Calculated properties

According to PET-MAD-S 1.6 (machine-learned potential), Na2AgPO4 (I-42m) has a volume of 14 Å³ per atom. At the SevenNet-0 (machine-learned potential) level, Mg2Cd2ZnSe5 (Imm2) shows a volume of 27 Å³ per atom. At the DFT-PBEsol level, Zr4PdZn (P4/mmm) shows a volume of 19 Å³ per atom. At the DFT-r2SCAN level, FePt2In (P4/mmm) (remark: not the ground state) shows a volume of 16 Å³ per atom. According to SevenNet-l3i5 (machine-learned potential), MoRuNi2 (C2/m) has a volume of 13 Å³ per atom. At the DFT-r2SCAN level, TlScF6 (R-3) (under uniaxial strain of +1.2% in the [0001] direction) shows a volume of 15 Å³ per atom. According to MS1, TaFePtPd (I-4m2) ((001) in-plane biaxial strain of -2%) has a volume of 14 Å³ per atom. At the PET-MAD-S 1.6 (machine-learned potential) level, Fr2Rb2CuAg3Te4 (Cm) shows a volume of 36 Å³ per atom. At the AM05 level, Pt2Ag (P-3m1) shows a volume of 15 Å³ per atom. At the DFT (LDA) level, BaPdNiAl (R3m) shows a volume of 21 Å³ per atom. According to MACE-MPA-0 (machine-learned potential), Ca3Mg3Ge2O2 (Fmm2) has a volume of 19 Å³ per atom. At the DFT-PBEsol level, Mg3Sr3As4P2 (P-62m) shows a volume of 24 Å³ per atom.